{"formula": "SrMgAl", "sg": "P4/nmm", "xc": "rev-vdW-DF2", "energy of formation [eV per atom]": -0.2}